Formula & System & Functional & Remark & Ru-C bond length in the transition state (breaking bond) [Å] & Magnitude of the TS imaginary frequency with the slab atoms held fixed [cm-1] & net adsorbate charge at the transition state from Bader analysis [e] & ZPE difference between transition state and initial state [eV] \\
\hline
the reaction Ru(C2H5)Cp(CO)2* → Ru(C2H5)(CO)2* + (Cp)* on Ru(10-15) precovered with 8.9 O per nm² & 1.69 nm² cell & rev-vdW-DF2 & the layer has a lower arrangement that the search missed; the layer rearranges into a higher form than its reference, and a lower one may exist; the search may have missed a lower arrangement of the layer; DFT didn't follow the whole path & 2.81 & 79 & 0.17 & -0.10 \\